First-principles data

Task: estimate the r2SCAN result for MgGeAs2 in I-42d, no. 122.
Answer: electronic permittivity by r2SCAN 10.03

Q: What does r2SCAN give for the Ag3AsS4 (010) surface in Pmn2_1, no. 31?
A: The surface energy is 0.18 J/m².

Task: estimate the r2SCAN result for a neutral vacant Li site in α-Li2O.
Answer: change of the net moment by a vacancy 0.00 μB

Q: What does r²SCAN, against HSE06's band edges give for a N interstitial in CdTe?
A: The defect's donor level, below the conduction-band bottom is 0.95 eV, the defect's acceptor level, above the valence-band top is 1.44 eV and the defect's deepest level, from the nearer band edge is 0.56 eV.

Task: estimate the r2SCAN result for the (110) surface of Fe2MoAl in Fm-3m.
Answer: work function 4.72 eV

Q: What does r²SCAN, without spin-orbit coupling, averaged at 300 K, over all directions give for ScGaO3 in C2/m?
A: The mean hole mass is 3.10 mₑ.

Q: What does r2SCAN give for Na2ZnO2 in P21/c?
A: The volume is 13.1 Å³ per atom.

Task: estimate the r2SCAN result for CrRh2Te4 in C2/m, no. 12.
Answer: energy of formation -0.43 eV per atom